Crystal; Case; Theory; Remark; Result
Si(100)-(2×1) slab fully F-capped at the dimers, one F per dimer atom; "etch step (*Ge)2(*SiF)SiF + F2(g) → (*Ge)2SiF2 + *SiF2 (F2 breaking the Si-Si dimer bond; Ge in place of two of the site's Si neighbours), 1.18 nm^2 surface supercell"; r2SCAN+rVV10; -; zero-point correction to the reaction energy (from the separated reactants to the product) 0.09 eV
clean (0001)-oriented α-Al₂O₃ slab; ligand transfer O* + CF4 → O-CF3* + F*, which hands F to a top Al atom (originally bonded to 3 O), 1.37 nm^2 surface supercell; r2SCAN+rVV10; other bonds change too; zero-point correction to the reaction energy (from the separated reactants to the product) 0.00 eV
unpassivated, adsorbate-free Si(001) surface, 2×1; "reaction SbH3(g) → SbH2* + H* (dissociative adsorption; SbH2 goes to the Ge atom and H to the Si atom) at neighbouring atoms of two dimers in one row (bare Si and bare Ge), periodic surface cell, 2.36 nm²"; r2SCAN+rVV10; -; zero-point correction to the reaction energy (from the separated reactants to the product) 0.08 eV
hydroxylated monoclinic HfO₂(001) with 7.6 bridging OH/nm²; "reaction O-H* + (O)2HfCl2* → (O)3HfCl* + HCl (later ligand exchange; following O-H* + HfCl4 → O-HfCl3* + HCl and then O-H* + O-HfCl3* → (O)2HfCl2* + HCl; the grafted Hf is bonded to three O of the surface; one surface proton has also moved), periodic surface cell, 1.06 nm²"; r2SCAN+rVV10; may be largely strain; zero-point correction to the reaction energy (to the separated products) -0.14 eV
α-quartz SiO₂(0001) surface with 9.7 geminal OH groups per nm²; etch step (*O)2SiF2 + Cl2(g) → (*O)SiClF2 + *OCl (Cl2 breaking the Si-O back bond), supercell cross-section 1.44 nm²; r2SCAN+rVV10; a ligand bridges two atoms, which the equation doesn't show; zero-point correction to the reaction energy (from the separated reactants to the product) 0.02 eV
amorphous Si2N2O with 1.7 NH2, 3.4 OH and 3.4 NH per nm²; "etch step (*NH)(*O)SiF2 + HF(g) → (*O)SiF3···*NH2 (HF adding across the Si-N back bond; once the site has reacted with 1 HF), at the Si that starts bonded to F at 1.58, F at 1.60, O at 1.62 and N at 1.68 Å, 1.18 nm² cell"; r2SCAN+rVV10; "its edge-sharing tetrahedra may be unusually reactive; one patch of a glass that a learned potential made; one site of one small amorphous model; the surface is metastable, as it has a lower form"; zero-point correction to the reaction energy (from the separated reactants to the product) 0.17 eV